First-principles data

CuInTeS (space group Cc) | r2SCAN+rVV10 | energy of formation: -0.5 eV per atom